crystal  symmetry  system  method  remark  result  experiment
TlCdInI2Br4  C2  -  DFT (PBEsol)  -  mean electronic relative permittivity 4.685; long-wavelength refractive index (mean over directions) 2.164  -
AlSbO4  P2/c  -  AK13  -  mean electronic relative permittivity 3.582; long-wavelength refractive index (mean over directions) 1.893  -
B2Al4P3As3  P3m1  -  r2SCAN+D4  doubtful  mean electronic relative permittivity 8.857; long-wavelength refractive index (mean over directions) 2.976  -
Rb2PbBrI3  Immm  -  r2SCAN meta-GGA  -  mean electronic relative permittivity 3.731; long-wavelength refractive index (mean over directions) 1.932  -
Cs3RbLi2P2  Pm  -  DFT (PBEsol)  doubtful  mean electronic relative permittivity 6.468; long-wavelength refractive index (mean over directions) 2.543  -
Sr2K2AsPO8  Amm2  on the lattice of Sr2Ag2AsPO8  r2SCAN+D3(BJ)  -  mean electronic relative permittivity 2.723; long-wavelength refractive index (mean over directions) 1.650  -
cubic ZnSe  -  -  HLE16  -  mean electronic relative permittivity 5.123; long-wavelength refractive index (mean over directions) 2.264; birefringence (extraordinary less ordinary index) 0.000  electronic permittivity 6, refractive index 2.4 (at 2500 nm)
MgCd2S3  P3m1  -  r2SCAN+D3(BJ)-ATM  -  mean electronic relative permittivity 4.799; long-wavelength refractive index (mean over directions) 2.191  -